{"formula": "amorphous Ga-Zn-O with Ga:Zn = 2:1", "case": "nearest metal to an H on metal at an O vacancy holding one H (charge +1)", "xc": "HSE06 ΔSCF on r²SCAN geometries", "remark": "not checked against measurements; a learned potential made the glass; some sites include a lasting rearrangement of the glass", "1σ of the Ga 2p CLS (N = 6 sites with Ga as that atom) [eV]": 0.52}
{"formula": "amorphous In-Ga-O with In:Ga = 1:1", "case": "nearest metal to an H on metal at an O vacancy holding one H (charge +1)", "xc": "HSE06 ΔSCF on r²SCAN geometries", "remark": "not checked against measurements; a learned potential made the glass; some sites include a lasting rearrangement of the glass", "1σ of the Ga 2p CLS (N = 8 sites with Ga as that atom) [eV]": 0.19, "1σ of the In 3d CLS (N = 4 sites with In as that atom) [eV]": 0.22}
{"formula": "amorphous InGaZnO_x (In/Ga/Zn molar ratio 1/4/1)", "case": "nearest metal to an H on metal at an O vacancy holding one H (charge +1)", "xc": "LAK ΔSCF on r²SCAN geometries", "remark": "not checked against measurements; a learned potential made the glass", "1σ of the Ga 2p CLS (N = 5 sites with Ga as that atom) [eV]": 0.41}
{"formula": "amorphous In-Ga-O with In:Ga = 1:5", "case": "nearest metal to an H on metal at an O vacancy holding one H (charge +1)", "xc": "r²SCAN ΔSCF", "remark": "not checked against measurements; a learned potential made the glass; some sites include a lasting rearrangement of the glass", "1σ of the Ga 2p CLS (N = 6 sites with Ga as that atom) [eV]": 0.29}
{"formula": "amorphous In-Ga-O with In:Ga = 1:2", "case": "nearest metal to an H on metal at an O vacancy holding one H (charge -1; with two electrons trapped on metals)", "xc": "HSE06 ΔSCF on r²SCAN geometries", "remark": "not checked against measurements; a learned potential made the glass; some sites may ionize in a larger cell; most sites are probably less stable than at charge +1", "1σ of the Ga 2p CLS (N = 4 sites with Ga as that atom) [eV]": 0.33}
{"formula": "amorphous Ga-Zn-O with Ga:Zn = 5:1", "case": "nearest metal to an H on metal at an O vacancy holding one H (charge -1; with two electrons trapped on metals)", "xc": "HSE06 ΔSCF on r²SCAN geometries", "remark": "not checked against measurements; a learned potential made the glass; most sites are probably less stable than at charge +1", "1σ of the Ga 2p CLS (N = 4 sites with Ga as that atom) [eV]": 0.24}
{"formula": "amorphous In-Ga-Zn oxide (In:Ga:Zn = 4:2:3)", "case": "nearest metal to an H on metal at an O vacancy holding one H (charge +1)", "xc": "LAK ΔSCF on r²SCAN geometries", "remark": "not checked against measurements; a learned potential made the glass; some sites include a lasting rearrangement of the glass", "1σ of the Ga 2p CLS (N = 7 sites with Ga as that atom) [eV]": 0.13, "1σ of the Zn 2p CLS (N = 4 sites with Zn as that atom) [eV]": 0.10}
{"formula": "amorphous InGaZnO_x (In/Ga/Zn molar ratio 1/3/6)", "case": "metal with a share of the trapped electrons at interstitial H (charge -1; with two electrons trapped on metals)", "xc": "LAK ΔSCF on r²SCAN geometries", "remark": "not checked against measurements; a learned potential made the glass; some sites include a lasting rearrangement of the glass; most sites are probably less stable than at charge +1", "1σ of the Ga 2p CLS (N = 5 sites with Ga as that atom) [eV]": 0.10}